Ba₂SnS₃F₂ in Pnma, No. 62 (temperature: 300 K) was studied in DFT-r2SCAN, where its lattice thermal conductivity equals 2.5 W/(m K), its isotopically pure lattice thermal conductivity equals 2.5 W/(m K), its lattice thermal conductivity in 100 nm grains equals 1.6 W/(m K), its lattice thermal diffusivity equals 1.5 mm²/s, its isochoric heat capacity equals 1.60 MJ/(m³ K) and its heat capacity weighted anharmonic linewidth percent of frequency equals 2.1.
Within r2SCAN with spin–orbit coupling, niobium(III) oxide (Nb₂O₃) in C2/c, No. 15 (remark: The undoped crystal's own electrons and holes change the coefficient by 10 μV/K or more up to 10²¹ per cm³ at 300 K, up to 10²¹ at 600 K and up to 10²¹ at 900 K, and the second set's often at heavier doping and lower temperature too. Those values, of which some even have their sign reversed, hang on the overlap, and on giving electrons and holes the same relaxation time. r2SCAN can close a real gap. HSE06 gives these bands no gap) is found to have a undoped conductivity over relaxation time (best conducting, 300 K) of 150 ×10¹⁸ per Ω m s, a undoped conductivity over relaxation time (best conducting, 600 K) of 150 ×10¹⁸ per Ω m s, a undoped conductivity over relaxation time (best conducting, 900 K) of 150 ×10¹⁸ per Ω m s, a undoped conductivity over relaxation time (second, 300 K) of 43 ×10¹⁸ per Ω m s, a undoped conductivity over relaxation time (second, 600 K) of 43 ×10¹⁸ per Ω m s and a undoped conductivity over relaxation time (second, 900 K) of 44 ×10¹⁸ per Ω m s.
Ba2CaF8 in Cm was studied in DFT-r2SCAN (remark: without LO-TO splitting), where its top optical phonon equals 361 cm⁻¹.
Within r2SCAN+rVV10 and r2SCAN, BaAu₂SnSeS₃ in P1, No. 1 (remark: signs depend on the cell's orientation) is found to have a piezoelectric strain coefficient (d11) of 5.8 pC/N, a piezoelectric strain coefficient (d12) of 1.4 pC/N, a piezoelectric strain coefficient (d13) of -6.0 pC/N, a piezoelectric strain coefficient (d14) of 2.4 pC/N, a piezoelectric strain coefficient (d15) of 2.3 pC/N and a piezoelectric strain coefficient (d16) of 1.6 pC/N.